Calculated properties

Crystal; Case; Method; Result
gaseous BMe(NMe3)⁺; doublet, cation of: methyl(trimethylamine)boron; ωB97X-D3(BJ); "Hirshfeld charge on the B atom 0.23 e; Hirshfeld charge on the methyl ligand 0.07 e; Hirshfeld charge on the trimethylamine ligand 0.71 e; Hirshfeld spin population on the B atom 0.74; Hirshfeld spin population on the methyl ligand 0.11; Hirshfeld spin population on the trimethylamine ligand 0.15"
gaseous BH2(OSiMe3)⁺; doublet, cation of: (trimethylsiloxy)borane; ωB97X-D3(BJ); "Hirshfeld charge on the B atom 0.28 e; Hirshfeld charge on each lone H on the central B -0.03 e; Hirshfeld charge on the trimethylsiloxo ligand 0.78 e; Hirshfeld spin population on the B atom 0.01; Hirshfeld spin population on each lone H on the central B 0.01; Hirshfeld spin population on the trimethylsiloxo ligand 0.98"
gaseous BF2Br; name: bromodifluoroborane; ωB97X-D3(BJ); "Hirshfeld charge on the B atom 0.32 e; Hirshfeld charge on each F atom -0.14 e; Hirshfeld charge on the Br atom -0.04 e"
gaseous BOBr; name: bromooxoboron; ωB97X-D3(BJ); "Hirshfeld charge on the B atom 0.28 e; Hirshfeld charge on the O atom -0.36 e; Hirshfeld charge on the Br atom 0.07 e"
gaseous BCl2Br⁺; doublet, cation of: bromodichloroborane; ωB97X-D3(BJ); "Hirshfeld charge on the B atom 0.21 e; least positive Hirshfeld charge on one Cl atom 0.13 e; most positive Hirshfeld charge on one Cl atom 0.20 e; Hirshfeld charge on the Br atom 0.45 e; Hirshfeld spin population on the B atom 0.01; lowest Hirshfeld spin population on one Cl atom 0.00"
gaseous BCl2(StBu); name: (tert-butanethiolato)dichloroborane; ωB97X-D3(BJ); "Hirshfeld charge on the B atom 0.10 e; least positive Hirshfeld charge on one Cl atom -0.08 e; most positive Hirshfeld charge on one Cl atom -0.06 e; Hirshfeld charge on the tert-butanethiolato ligand 0.03 e"
gaseous BCl(NEt2); name: chloro(diethylamido)boron; ωB97X-D3(BJ); "Hirshfeld charge on the B atom 0.06 e; Hirshfeld charge on the Cl atom -0.10 e; Hirshfeld charge on the diethylamido ligand 0.04 e; Hirshfeld spin population on the B atom 0.76; Hirshfeld spin population on the Cl atom 0.13; Hirshfeld spin population on the diethylamido ligand 0.11"
gaseous B(SH)⁻; doublet, anion of: (sulfanyl)boron; ωB97X-D3(BJ); "Hirshfeld charge on the B atom -0.64 e; Hirshfeld charge on the sulfanyl ligand -0.36 e; Hirshfeld spin population on the B atom 0.72; Hirshfeld spin population on the sulfanyl ligand 0.28"